Calculations on the (11-20) surface of RhCo3Pt (R3m) (7.8 Å film) with DFT (PBEsol) yield a surface energy of 2.44 J/m2.
With DFT-LDA, we obtain for the (110) surface of VSnO4 (I41md) (4.6 Å film) (remark: doubtful: it includes the strain energy of another functional's geometry) a surface energy of 0.93 J/m2.
Calculations on the (100) facet of tetragonal AgCuIn$_{2}$Se$_{4}$ (I$\bar{4}$2m) (11.8 Å film) with r²SCAN+D3(BJ) yield a surface energy of 0.96 J/m2.
With r²SCAN+D4, we obtain for the (10$\bar{1}$0) facet of trigonal AlSiO$_{3}$ (P$\bar{3}$1m) (16.4 Å film) a surface energy of 1.72 J/m2.
Calculations on the (110) facet of monoclinic Sc$_{4}$Te$_{4}$Se (C2/m) (3.8 Å film) with DFT-LDA (remark: doubtful: it includes the strain energy of another functional's geometry) yield a surface energy of 0.80 J/m2.
With PET-MAD-S 1.6 (machine-learned potential), we obtain for the (11-20) surface of NiAs-type MgTe (P63/mmc) (12.5 Å film) a surface energy of 0.31 J/m2.
With HSE06 hybrid DFT, we obtain for the (110) facet of tetragonal Ba$_{5}$AuAg$_{4}$ (P4/mmm) (5.6 Å film) (remark: doubtful: it includes the strain energy of another functional's geometry) a surface energy of 0.36 J/m2.
With PET-OMat-S (machine-learned potential), we obtain for the (101) surface of Mg2TiAu3 (P4/mmm) (12.0 Å film) a surface energy of 1.15 J/m2.